First-principles data

Zn2SnO4 (P4122) with Ga on 6.25% of the Zn sites (1.5×10²¹ cm⁻³), periodic array of neutral dopants, site beside 6 O, at the undoped r2SCAN lattice, site symmetry 2, no spin-orbit coupling by TASK on r2SCAN geometries (remark: not checked against measurements; another form is close in energy, and other methods may prefer it) -> ratio of doped to pristine band group velocity at the Fermi level, with supercell folding corrected for 1, retained spectral weight (unfolded band, Fermi surface) 99 %, contribution of gallium orbitals to the band on the Fermi surface (FS) 1.7 %, pre-doping band weight on the replaced atom at E$_F$ 0.9 %
non-crystalline InGaZnO$_4$ formed by cooling at 270 kelvin per picosecond, Zn atom (neighbours O at 1.86, 1.88 and 2.00 Å; nearest metal In at 2.82 Å; 4.59 Å from the defect) at an O vacancy holding one H (charge 0; as H on metal; the missing O was bonded to 1 In and 2 Ga; nearest metals Ga at 1.7 Å, Ga at 1.7 Å, Zn at 2.9 Å, In at 3.4 Å and Zn at 3.5 Å) by LAK on r2SCAN geometries (remark: a learned potential made the glass; this form is never the stable one in HSE06) -> integrated s spin density within the atom's PAW sphere 0.021 electrons, p-orbital spin population in the atom's PAW sphere 0.045 electrons, d spin density integrated over the atom's PAW sphere 0.020 electrons